DFT results

compound, space group, method, result, observed
LaCd2SbO6, P2_1, DFT-r2SCAN, conduction-band density of states effective mass 0.31 mₑ; minimum directional electron effective mass 0.30 mₑ; electron effective mass in the heaviest direction 0.34 mₑ; CB to CB+1 separation ΔE at the CBM k-point 2.87 eV; DOS effective mass md* for holes 12.04 mₑ; lowest hole effective mass in any crystal direction 2.57 mₑ, -
AgMnIO6, P312, r2SCAN+U, conduction-band density of states effective mass 0.41 mₑ; smallest vertical gap to the next band up among states near the conduction band edge 1.56 eV; minimum directional electron effective mass 0.50 mₑ; electron effective mass in the heaviest direction 1.28 mₑ; CB to CB+1 separation ΔE at the CBM k-point 1.68 eV; DOS effective mass md* for holes 1.55 mₑ, -
calcite-type AlBO3, -, DFT-r2SCAN, conduction-band density of states effective mass 1.60 mₑ; minimum directional electron effective mass 1.02 mₑ; electron effective mass in the heaviest direction 1.09 mₑ; CB to CB+1 separation ΔE at the CBM k-point 1.49 eV; DOS effective mass md* for holes 3.69 mₑ; lowest hole effective mass in any crystal direction 1.69 mₑ, -
CrSBr, P4_2/mmc, DFT-r2SCAN, conduction-band density of states effective mass 0.44 mₑ; minimum directional electron effective mass 0.10 mₑ; electron effective mass in the heaviest direction 2.49 mₑ; CB to CB+1 separation ΔE at the CBM k-point 0.28 eV; DOS effective mass md* for holes 1.21 mₑ; lowest hole effective mass in any crystal direction 0.38 mₑ, -
Ca5Ge5H2Br14, P3m1, DFT-r2SCAN, conduction-band density of states effective mass 0.29 mₑ; minimum directional electron effective mass 0.23 mₑ; CB to CB+1 separation ΔE at the CBM k-point 0.19 eV; DOS effective mass md* for holes 0.80 mₑ; lowest hole effective mass in any crystal direction 0.46 mₑ; smallest vertical gap to the next band up among states near the conduction band edge 0.19 eV, -
AgFeSe2 (silver iron selenide), Pna2_1, DFT-r2SCAN, conduction-band density of states effective mass 6.62 mₑ; minimum directional electron effective mass 2.61 mₑ; electron effective mass in the heaviest direction 7.93 mₑ; CB to CB+1 separation ΔE at the CBM k-point 0.02 eV; DOS effective mass md* for holes 0.64 mₑ; lowest hole effective mass in any crystal direction 0.44 mₑ, -
CoSBr, Pmmn, r2SCAN+rVV10, conduction-band density of states effective mass 1.68 mₑ; minimum directional electron effective mass 0.27 mₑ; electron effective mass in the heaviest direction 4.42 mₑ; CB to CB+1 separation ΔE at the CBM k-point 0.48 eV; DOS effective mass md* for holes 1.56 mₑ; lowest hole effective mass in any crystal direction 0.10 mₑ, -
In2O2ICl, Pmm2, r2SCAN+rVV10, conduction-band density of states effective mass 0.29 mₑ; minimum directional electron effective mass 0.25 mₑ; electron effective mass in the heaviest direction 0.32 mₑ; CB to CB+1 separation ΔE at the CBM k-point 2.52 eV; DOS effective mass md* for holes 2.74 mₑ; lowest hole effective mass in any crystal direction 0.19 mₑ, -
ZnHfN2 (zinc hafnium nitride), P3m1, DFT-r2SCAN, conduction-band density of states effective mass 7.40 mₑ; minimum directional electron effective mass 0.75 mₑ; electron effective mass in the heaviest direction 4.33 mₑ; CB to CB+1 separation ΔE at the CBM k-point 2.08 eV; DOS effective mass md* for holes 1.19 mₑ; lowest hole effective mass in any crystal direction 0.44 mₑ, -
KFeSeS, C2, DFT-r2SCAN, conduction-band density of states effective mass 4.923 mₑ; minimum directional electron effective mass 2.242 mₑ; electron effective mass in the heaviest direction 18.741 mₑ; CB to CB+1 separation ΔE at the CBM k-point 0.13 eV; DOS effective mass md* for holes 1.871 mₑ; lowest hole effective mass in any crystal direction 0.705 mₑ, -
CaThAs2 (calcium thorium arsenide), R-3m, r2SCAN+rVV10, conduction-band density of states effective mass 0.81 mₑ; minimum directional electron effective mass 0.28 mₑ; electron effective mass in the heaviest direction 0.29 mₑ; CB to CB+1 separation ΔE at the CBM k-point 1.99 eV; DOS effective mass md* for holes 0.94 mₑ; lowest hole effective mass in any crystal direction 0.57 mₑ, -
Cs2PdCl6 (cesium palladium chloride), Fm-3m, r2SCAN+rVV10, conduction-band density of states effective mass 1.82 mₑ; minimum directional electron effective mass 0.93 mₑ; electron effective mass in the heaviest direction 0.93 mₑ; CB to CB+1 separation ΔE at the CBM k-point 0.75 eV; DOS effective mass md* for holes 9.08 mₑ; lowest hole effective mass in any crystal direction 2.60 mₑ, -
KAcSiTe4, P2_1, r2SCAN+rVV10, conduction-band density of states effective mass 0.76 mₑ; minimum directional electron effective mass 0.47 mₑ; electron effective mass in the heaviest direction 1.59 mₑ; CB to CB+1 separation ΔE at the CBM k-point 0.38 eV; DOS effective mass md* for holes 1.31 mₑ; lowest hole effective mass in any crystal direction 0.22 mₑ, -
8H-ZnS, P6_3mc, DFT-r2SCAN, conduction-band density of states effective mass 0.20 mₑ; minimum directional electron effective mass 0.20 mₑ; electron effective mass in the heaviest direction 0.21 mₑ; CB to CB+1 separation ΔE at the CBM k-point 0.77 eV; DOS effective mass md* for holes 1.88 mₑ; lowest hole effective mass in any crystal direction 1.06 mₑ, "ZnS (phase not stated): electron mass = 0.28 m_e (300 K), hole mass = 0.59 m_e"
Mn3As2 (manganese arsenide), Ibam, r2SCAN+rVV10, conduction-band density of states effective mass 3.32 mₑ; minimum directional electron effective mass 1.24 mₑ; electron effective mass in the heaviest direction 2.09 mₑ; CB to CB+1 separation ΔE at the CBM k-point 0.11 eV; DOS effective mass md* for holes 2.81 mₑ; lowest hole effective mass in any crystal direction 1.23 mₑ, -
As2Te3, P2_1/c, DFT-r2SCAN, conduction-band density of states effective mass 2.35 mₑ; minimum directional electron effective mass 0.49 mₑ; electron effective mass in the heaviest direction 1.06 mₑ; CB to CB+1 separation ΔE at the CBM k-point 0.46 eV; DOS effective mass md* for holes 1.85 mₑ; lowest hole effective mass in any crystal direction 0.28 mₑ, "electron mass = 0.36 m_e (density-of-states), hole mass = 0.5 m_e (monoclinic, density-of-states)"
ThO2 (thorium oxide), Fm-3m, DFT-r2SCAN, conduction-band density of states effective mass 12.68 mₑ; minimum directional electron effective mass 2.04 mₑ; electron effective mass in the heaviest direction 2.04 mₑ; CB to CB+1 separation ΔE at the CBM k-point 1.38 eV; DOS effective mass md* for holes 6.98 mₑ; lowest hole effective mass in any crystal direction 1.30 mₑ, -
BaBi2Sb2O9, I4/mmm, DFT-r2SCAN, conduction-band density of states effective mass 0.47 mₑ; minimum directional electron effective mass 0.32 mₑ; electron effective mass in the heaviest direction 1.36 mₑ; CB to CB+1 separation ΔE at the CBM k-point 1.91 eV; DOS effective mass md* for holes 4.08 mₑ; lowest hole effective mass in any crystal direction 1.52 mₑ, -
AlTaO4 (aluminum tantalum oxide), I4_1md, DFT-r2SCAN, conduction-band density of states effective mass 1.59 mₑ; minimum directional electron effective mass 0.72 mₑ; electron effective mass in the heaviest direction 2.45 mₑ; CB to CB+1 separation ΔE at the CBM k-point 0.76 eV; DOS effective mass md* for holes 1.80 mₑ; lowest hole effective mass in any crystal direction 1.65 mₑ, -
TlVO3 (thallium vanadium oxide), R-3, r2SCAN+rVV10, conduction-band density of states effective mass 4.78 mₑ; minimum directional electron effective mass 1.79 mₑ; electron effective mass in the heaviest direction 2.91 mₑ; CB to CB+1 separation ΔE at the CBM k-point 0.18 eV; DOS effective mass md* for holes 0.92 mₑ; lowest hole effective mass in any crystal direction 0.74 mₑ, -
Bi2S2BrCl, P3m1, r2SCAN+D4, conduction-band density of states effective mass 0.91 mₑ; smallest vertical gap to the next band up among states near the conduction band edge 0.30 eV; minimum directional electron effective mass 0.33 mₑ; electron effective mass in the heaviest direction 47.31 mₑ; CB to CB+1 separation ΔE at the CBM k-point 0.34 eV; DOS effective mass md* for holes 8.19 mₑ, -
Sc2CBr2, P-3m1, r2SCAN+rVV10, conduction-band density of states effective mass 2.14 mₑ; minimum directional electron effective mass 0.44 mₑ; electron effective mass in the heaviest direction 4.03 mₑ; CB to CB+1 separation ΔE at the CBM k-point 3.12 eV; DOS effective mass md* for holes 2.40 mₑ; lowest hole effective mass in any crystal direction 0.78 mₑ, -
Ga3Al2P3S3, Pmm2, DFT-r2SCAN, conduction-band density of states effective mass 0.53 mₑ; minimum directional electron effective mass 0.40 mₑ; electron effective mass in the heaviest direction 0.75 mₑ; CB to CB+1 separation ΔE at the CBM k-point 0.22 eV; DOS effective mass md* for holes 3.28 mₑ; lowest hole effective mass in any crystal direction 0.46 mₑ, -
BiSbCl2, C2/m, r2SCAN+rVV10, conduction-band density of states effective mass 0.46 mₑ; minimum directional electron effective mass 0.21 mₑ; electron effective mass in the heaviest direction 1.83 mₑ; CB to CB+1 separation ΔE at the CBM k-point 0.16 eV; DOS effective mass md* for holes 0.69 mₑ; lowest hole effective mass in any crystal direction 0.26 mₑ, -